Q: What does TASK give for C15 CuBe2 (remark: not checked against measurements)?
A: The ballistic conductance per area (across the (001) plane) is 0.580 ×10¹⁵ S/m², the ballistic conductance per area (across the (110) plane) is 0.567 ×10¹⁵ S/m², the ballistic conductance per area (across the (111) plane) is 0.559 ×10¹⁵ S/m² and the ballistic conductance per area (mean over all planes) is 0.570 ×10¹⁵ S/m².

Q: What does PBEsol give for CaAuSn (space group Imm2) (r2SCAN structure, axes a < b < c)?
A: The ballistic conductance per area (across the (111) plane) is 0.300 ×10¹⁵ S/m².

Q: What does HSE06 give for Pt5SnP (space group P4/mmm, #123) (DFT-r2SCAN optimised crystal structure) (remark: the lattice has imaginary phonons at 295 K in one or more functionals)?
A: The ballistic conductance per area (across the (001) plane) is 0.477 ×10¹⁵ S/m², the ballistic conductance per area (across the (100) plane) is 0.358 ×10¹⁵ S/m², the ballistic conductance per area (across the (110) plane) is 0.394 ×10¹⁵ S/m², the ballistic conductance per area (across the (101) plane) is 0.415 ×10¹⁵ S/m² and the ballistic conductance per area (across the (111) plane) is 0.413 ×10¹⁵ S/m².

Q: What does LAK give for ScPdGa (space group Pnma, #62) (r²SCAN meta-GGA geometry, axes labelled c, a, b from longest to shortest)?
A: The ballistic conductance per area (across the (111) plane) is 0.591 ×10¹⁵ S/m².

Task: estimate the HSE06 result for Sc2MgGa2 (space group P4/mbm, #127) (DFT-r2SCAN optimised crystal structure).
Answer: ballistic conductance per area (across the (001) plane) 0.542 ×10¹⁵ S/m², ballistic conductance per area (across the (100) plane) 0.345 ×10¹⁵ S/m², ballistic conductance per area (across the (110) plane) 0.346 ×10¹⁵ S/m², ballistic conductance per area (across the (101) plane) 0.530 ×10¹⁵ S/m² and ballistic conductance per area (across the (111) plane) 0.510 ×10¹⁵ S/m²

Q: What does r2SCAN give for YPtSi (space group Pnma, #62) (r²SCAN meta-GGA geometry, axes labelled c, a, b from longest to shortest)?
A: The ballistic conductance per area (across the (001) plane) is 0.370 ×10¹⁵ S/m², the ballistic conductance per area (across the (100) plane) is 0.372 ×10¹⁵ S/m², the ballistic conductance per area (across the (010) plane) is 0.589 ×10¹⁵ S/m², the ballistic conductance per area (across the (110) plane) is 0.535 ×10¹⁵ S/m², the ballistic conductance per area (across the (101) plane) is 0.372 ×10¹⁵ S/m² and the ballistic conductance per area (across the (011) plane) is 0.554 ×10¹⁵ S/m².

Q: What does LAK give for LiAg (space group I4_1/amd, #141) (DFT-r2SCAN optimised crystal structure) (remark: the lattice has imaginary phonons at 295 K in one or more functionals)?
A: The ballistic conductance per area (across the (001) plane) is 0.740 ×10¹⁵ S/m², the ballistic conductance per area (across the (100) plane) is 0.693 ×10¹⁵ S/m², the ballistic conductance per area (across the (110) plane) is 0.739 ×10¹⁵ S/m², the ballistic conductance per area (across the (101) plane) is 0.725 ×10¹⁵ S/m² and the ballistic conductance per area (across the (111) plane) is 0.709 ×10¹⁵ S/m².

Task: estimate the r2SCAN + SOC result for LaRh3 (space group P6_3/mmc, #194) (DFT-r2SCAN optimised crystal structure).
Answer: ballistic conductance per area (across the (0001) plane) 0.408 ×10¹⁵ S/m², ballistic conductance per area (across the (10-10) plane) 0.529 ×10¹⁵ S/m², ballistic conductance per area (across the (11-20) plane) 0.552 ×10¹⁵ S/m² and ballistic conductance per area (across the (10-11) plane) 0.533 ×10¹⁵ S/m²

Task: estimate the r2SCAN + SOC result for LuRh3C (space group Pm-3m, #221) (DFT-r2SCAN optimised crystal structure).
Answer: ballistic conductance per area (across the (001) plane) 0.0699 ×10¹⁵ S/m², ballistic conductance per area (across the (110) plane) 0.0614 ×10¹⁵ S/m² and ballistic conductance per area (across the (111) plane) 0.0617 ×10¹⁵ S/m²

Task: estimate the r2SCAN + SOC result for PdH (space group Fm-3m) (r2SCAN structure) (remark: the lattice has imaginary phonons at 295 K in one or more functionals).
Answer: ballistic conductance per area (across the (001) plane) 0.839 ×10¹⁵ S/m², ballistic conductance per area (across the (110) plane) 0.844 ×10¹⁵ S/m² and ballistic conductance per area (across the (111) plane) 0.824 ×10¹⁵ S/m²

Task: estimate the PBEsol result for gamma2′-AuCd (remark: not checked against measurements).
Answer: ballistic conductance per area (across the (001) plane) 0.791 ×10¹⁵ S/m², ballistic conductance per area (across the (100) plane) 0.837 ×10¹⁵ S/m², ballistic conductance per area (across the (010) plane) 0.856 ×10¹⁵ S/m², ballistic conductance per area (across the (110) plane) 0.847 ×10¹⁵ S/m², ballistic conductance per area (across the (101) plane) 0.830 ×10¹⁵ S/m² and ballistic conductance per area (across the (011) plane) 0.814 ×10¹⁵ S/m²

Task: estimate the r2SCAN result for ScAlGe (space group Cmcm, #63) (at the r2SCAN equilibrium geometry, lattice constants ordered a < c < b).
Answer: ballistic conductance per area (across the (111) plane) 0.422 ×10¹⁵ S/m²

Q: What does LAK give for Heusler ScAg2In (DFT-r2SCAN optimised crystal structure)?
A: The ballistic conductance per area (across the (001) plane) is 0.431 ×10¹⁵ S/m², the ballistic conductance per area (across the (110) plane) is 0.441 ×10¹⁵ S/m² and the ballistic conductance per area (across the (111) plane) is 0.470 ×10¹⁵ S/m².

Task: estimate the HSE06 result for Pt5AgP (space group P4/mmm) (r2SCAN structure) (remark: the lattice has imaginary phonons at 295 K in one or more functionals).
Answer: ballistic conductance per area (across the (001) plane) 0.790 ×10¹⁵ S/m², ballistic conductance per area (across the (100) plane) 0.777 ×10¹⁵ S/m², ballistic conductance per area (across the (110) plane) 0.777 ×10¹⁵ S/m², ballistic conductance per area (across the (101) plane) 0.793 ×10¹⁵ S/m² and ballistic conductance per area (across the (111) plane) 0.778 ×10¹⁵ S/m²

Q: What does LAK give for Ta5B6 (space group Cmmm, #65) (at the r2SCAN equilibrium geometry, lattice constants ordered a < c < b)?
A: The ballistic conductance per area (across the (001) plane) is 0.563 ×10¹⁵ S/m², the ballistic conductance per area (across the (100) plane) is 0.603 ×10¹⁵ S/m², the ballistic conductance per area (across the (010) plane) is 0.547 ×10¹⁵ S/m², the ballistic conductance per area (across the (110) plane) is 0.605 ×10¹⁵ S/m², the ballistic conductance per area (across the (101) plane) is 0.573 ×10¹⁵ S/m² and the ballistic conductance per area (across the (011) plane) is 0.563 ×10¹⁵ S/m².

Q: What does r2SCAN + SOC give for SrNiGe (space group Pnma, #62) (r²SCAN meta-GGA geometry, axes labelled c, a, b from longest to shortest)?
A: The ballistic conductance per area (across the (001) plane) is 0.284 ×10¹⁵ S/m², the ballistic conductance per area (across the (100) plane) is 0.194 ×10¹⁵ S/m², the ballistic conductance per area (across the (010) plane) is 0.319 ×10¹⁵ S/m², the ballistic conductance per area (across the (110) plane) is 0.301 ×10¹⁵ S/m², the ballistic conductance per area (across the (101) plane) is 0.197 ×10¹⁵ S/m² and the ballistic conductance per area (across the (011) plane) is 0.342 ×10¹⁵ S/m².

Task: estimate the r2SCAN + SOC result for CsCl-type CaPd (space group Pm-3m) (r2SCAN structure).
Answer: ballistic conductance per area (across the (001) plane) 0.393 ×10¹⁵ S/m², ballistic conductance per area (across the (110) plane) 0.442 ×10¹⁵ S/m² and ballistic conductance per area (across the (111) plane) 0.451 ×10¹⁵ S/m²

Q: What does LAK give for NbIr (space group P4/mmm, #123) (remark: not checked against measurements; the lattice has imaginary phonons at 295 K in one or more functionals)?
A: The ballistic conductance per area (across the (001) plane) is 1.09 ×10¹⁵ S/m², the ballistic conductance per area (across the (100) plane) is 1.17 ×10¹⁵ S/m², the ballistic conductance per area (across the (110) plane) is 1.31 ×10¹⁵ S/m², the ballistic conductance per area (across the (101) plane) is 1.26 ×10¹⁵ S/m², the ballistic conductance per area (across the (111) plane) is 1.31 ×10¹⁵ S/m² and the ballistic conductance per area (mean over all planes) is 1.26 ×10¹⁵ S/m².

Task: estimate the r2SCAN result for La3Ga4Cl (space group I4/mcm, #140) (DFT-r2SCAN optimised crystal structure).
Answer: ballistic conductance per area (across the (001) plane) 0.229 ×10¹⁵ S/m², ballistic conductance per area (across the (100) plane) 0.195 ×10¹⁵ S/m², ballistic conductance per area (across the (110) plane) 0.185 ×10¹⁵ S/m², ballistic conductance per area (across the (101) plane) 0.225 ×10¹⁵ S/m² and ballistic conductance per area (across the (111) plane) 0.212 ×10¹⁵ S/m²

Q: What does HSE06 give for BaNi2Si2 (space group Cmcm, #63) (r²SCAN meta-GGA geometry, axes labelled c, a, b from longest to shortest)?
A: The ballistic conductance per area (across the (001) plane) is 0.264 ×10¹⁵ S/m², the ballistic conductance per area (across the (100) plane) is 0.251 ×10¹⁵ S/m², the ballistic conductance per area (across the (010) plane) is 0.279 ×10¹⁵ S/m², the ballistic conductance per area (across the (110) plane) is 0.268 ×10¹⁵ S/m², the ballistic conductance per area (across the (101) plane) is 0.274 ×10¹⁵ S/m² and the ballistic conductance per area (across the (011) plane) is 0.305 ×10¹⁵ S/m².

Task: estimate the RPBE result for δ-Ni5Ga3 (a < b setting) (remark: not checked against measurements).
Answer: ballistic conductance per area (across the (111) plane) 0.563 ×10¹⁵ S/m² and ballistic conductance per area (mean over all planes) 0.560 ×10¹⁵ S/m²

Task: estimate the HSE06 result for Li2Sb (space group P-62c) (r2SCAN structure) (remark: this method found a gap on its coarse mesh, which may be false).
Answer: ballistic conductance per area (across the (0001) plane) 0.240 ×10¹⁵ S/m², ballistic conductance per area (across the (10-10) plane) 0.0348 ×10¹⁵ S/m², ballistic conductance per area (across the (11-20) plane) 0.0358 ×10¹⁵ S/m² and ballistic conductance per area (across the (10-11) plane) 0.178 ×10¹⁵ S/m²

Q: What does r2SCAN + SOC give for AuBe5-type ZrCu5 (DFT-r2SCAN optimised crystal structure)?
A: The ballistic conductance per area (across the (001) plane) is 0.641 ×10¹⁵ S/m², the ballistic conductance per area (across the (110) plane) is 0.675 ×10¹⁵ S/m² and the ballistic conductance per area (across the (111) plane) is 0.658 ×10¹⁵ S/m².

Task: estimate the r2SCAN + SOC result for RhZn (space group Pm-3m, #221) (remark: not checked against measurements).
Answer: ballistic conductance per area (across the (001) plane) 1.06 ×10¹⁵ S/m², ballistic conductance per area (across the (110) plane) 1.01 ×10¹⁵ S/m², ballistic conductance per area (across the (111) plane) 1.02 ×10¹⁵ S/m² and ballistic conductance per area (mean over all planes) 1.03 ×10¹⁵ S/m²